The point defect Ir_Nb in 2H-NbS₂ (P6₃/mmc) (sublattice concentration 1/8) was studied in GFN1-xTB (tight binding) (remark: doubtful: it relaxed to a cell whose proportions differ from the given one's by over 8%), where its D(E) averaged from about 0.4 eV below to about 0.4 eV above EF equals 0.704 states/eV per atom.

The point defect Va_Ga⁰ (next to 4 N) in Al₃As₂Ga₃N₄ (P3m1) (calculated in a cell of 36 atoms) was studied in DFT (r2SCAN), where its D(E) averaged from about 0.4 eV below to about 0.4 eV above EF equals 0.095 states/eV per atom.

The point defect Cᵢ⁰ in Sc₃Se (P1) (calculated in a cell of 32 atoms) was studied in HSE12, where its D(E) averaged from about 0.4 eV below to about 0.4 eV above EF equals 0.602 states/eV per atom.

The point defect F_O in Ca₃OZn (R3̄m) (sublattice concentration 1/7) was studied in hybrid DFT (HSE06), where its D(E) averaged from about 0.4 eV below to about 0.4 eV above EF equals 0.425 states/eV per atom.

Within N12, L12 Al₃Zr is found to have a D(E) averaged from about 0.4 eV below to about 0.4 eV above EF of 0.421 states/eV per atom.

Cu₃Ga₃Hf₂Ti (Amm2) was studied in r2SCAN+SOC, where its D(E) averaged from about 0.4 eV below to about 0.4 eV above EF equals 0.385 states/eV per atom and its energy of mixing ΔE_mix (reference states: HfCuGa and TiCuGa, both in space group P6̄2m) equals 3.274 meV/atom.

The point defect Li_Ag in AgPt₆Sn (P4/mmm) (sublattice concentration 1/4) was studied in DFT (LDA), where its D(E) averaged from about 0.4 eV below to about 0.4 eV above EF equals 0.833 states/eV per atom.

The point defect Pb_As (site 1 of 2) in As₂LaO₈Sr (I4̄) (sublattice concentration 1/4) was studied in hybrid DFT (HSE06), where its D(E) averaged from about 0.4 eV below to about 0.4 eV above EF equals 0.512 states/eV per atom.